Simulation summary

Within r²SCAN, the neutral point defect V_Zr in ZrTi3N4 [Pm-3m] (32 atoms/cell) is found to have a N(E) within ~0.4 eV of EF of 0.400 states/eV per atom.

The point defect N_C in Nb2CAs MAX phase (25% N doping) was studied in r²SCAN, where its N(E) within ~0.4 eV of EF equals 0.384 states/eV per atom.

Within revPBE, the point defect Sb_Ge in Ge (substitution level 1/32) is found to have a N(E) within ~0.4 eV of EF of 0.134 states/eV per atom.

Within revPBE, NiTi [P21/m] (-1.5% biaxial strain in the (010) plane) is found to have a N(E) within ~0.4 eV of EF of 0.922 states/eV per atom.

A nanosheet of VOCl was studied in DFT-LDA, where its N(E) within ~0.4 eV of EF equals 0.769 states/eV per atom, its degree of spin polarisation around EF equals 95.12 % and its largest atomic spin magnetic moment equals 1.841 Bohr magnetons.

RuCuAl4 [P4/mmm] was studied in DFT-LDA, where its N(E) within ~0.4 eV of EF equals 0.376 states/eV per atom.

O substituting for N (next to 6 V) in TaV2N3 [P-6m2] (16.7% O) was studied in AM05, where its N(E) within ~0.4 eV of EF equals 0.274 states/eV per atom.

Within GGA-PBE, the neutral point defect V_W in WReO6 [P4/mmm] (32 atoms/cell) (remark: doubtful) is found to have a N(E) within ~0.4 eV of EF of 0.366 states/eV per atom.

Cd substituting for Cu in SnCuO2 [P4mm] (1 in 8) was studied in PBE+D3(BJ) (remark: doubtful), where its N(E) within ~0.4 eV of EF equals 0.358 states/eV per atom.

The point defect Zn_Al (next to 8 Al and 4 Cu) in Al2Cu [P2/m] (substitution level 1/24) was studied in GGA-PBE, where its N(E) within ~0.4 eV of EF equals 0.312 states/eV per atom.

Ta4NbC5 [C2/m] was studied in WC, where its N(E) within ~0.4 eV of EF equals 0.323 states/eV per atom.

Within GGA-PBE, Cu is found to have a N(E) within ~0.4 eV of EF of 0.327 states/eV per atom.

Within GGA-PBEsol, the neutral point defect Cl_i in Y2PCl3 [P4/mmm] (24 atoms/cell) is found to have a N(E) within ~0.4 eV of EF of 0.154 states/eV per atom.

A neutral Si vacancy (next to 2 Co and 2 Ni) in Co3NiSi8 [Pmmm] (24-atom cell) was studied in GGA-PBEsol, where its N(E) within ~0.4 eV of EF equals 0.358 states/eV per atom.

Within GGA-PBEsol, Zr3WRu2Si3 [Amm2] is found to have a N(E) within ~0.4 eV of EF of 0.391 states/eV per atom.

Mn3Co2Ni7 [P2/m] was studied in GGA-PBEsol, where its N(E) within ~0.4 eV of EF equals 1.295 states/eV per atom, its degree of spin polarisation around EF equals 21.00 % and its largest atomic spin magnetic moment equals 2.732 Bohr magnetons.

Within GGA-PBE, Li3Ti8O16 [P-4m2] is found to have a N(E) within ~0.4 eV of EF of 0.289 states/eV per atom.

LiAg [P4/mmm] was studied in DFT-LDA (remark: doubtful), where its N(E) within ~0.4 eV of EF equals 0.257 states/eV per atom.

The neutral point defect Cd_Mg in Mg2Cd2SeTe3 [Pmmm] (32 atoms/cell) was studied in r²SCAN, where its N(E) within ~0.4 eV of EF equals 0.124 states/eV per atom.

Sc substituting for Ta in Ta2VC3 [I4/mmm] (25% Sc) was studied in GGA-PBE, where its N(E) within ~0.4 eV of EF equals 0.436 states/eV per atom.

the SrPtAs (11-20) surface [P63/mmc] (10.7 Å thick film) was studied in r²SCAN, where its N(E) within ~0.4 eV of EF equals 0.556 states/eV per atom.

Within GGA-PBEsol, the point defect Hf_W in α-WC (substitution level 1/18) is found to have a N(E) within ~0.4 eV of EF of 0.239 states/eV per atom.

The point defect Pd_Cu in BaCu2As2 [I4/mmm] (substitution level 1/10) was studied in r²SCAN, where its N(E) within ~0.4 eV of EF equals 0.454 states/eV per atom.

Within r2SCAN+D3(BJ)-ATM, the point defect Hg_In (next to 3 Ag, 4 Au and 5 Pd) in Pd4Au3Ag2In3 [Imm2] (16.7% Hg doping) is found to have a N(E) within ~0.4 eV of EF of 0.312 states/eV per atom.

Within r²SCAN, the point defect Ta_Nb in NbSiC2 [P63mc] (substitution level 1/8) is found to have a N(E) within ~0.4 eV of EF of 0.361 states/eV per atom.

Within GGA-PBE, the point defect Zn_Au (site 2 of 3) in Au5CuSn6 [P-3m1] (6.67% Zn doping) is found to have a N(E) within ~0.4 eV of EF of 0.332 states/eV per atom.

Within GGA-PBE, the neutral point defect V_Co (next to 8 Co and 4 Nb) in TaNbCo6 [P4/mmm] (32 atoms/cell) is found to have a N(E) within ~0.4 eV of EF of 1.123 states/eV per atom.

The point defect I_S (next to 3 Mo) in TiMoS4 [P-6m2] (substitution level 1/16) was studied in PBE+D3(BJ) (remark: doubtful), where its N(E) within ~0.4 eV of EF equals 0.236 states/eV per atom.

The neutral point defect Mo_Hf in HfMo2 [Fd-3m] (24 atoms/cell) was studied in GGA-PBEsol, where its N(E) within ~0.4 eV of EF equals 0.665 states/eV per atom.

CdSiH6 [R-3] was studied in GGA-PBE, where its N(E) within ~0.4 eV of EF equals 0.094 states/eV per atom.

Within GGA-PBEsol, Al substituting for Co in fluorite-type CoSi2 [Fm-3m] (1 in 8) is found to have a N(E) within ~0.4 eV of EF of 0.261 states/eV per atom.

Hf2CO [R-3m] was studied in r²SCAN, where its N(E) within ~0.4 eV of EF equals 0.258 states/eV per atom.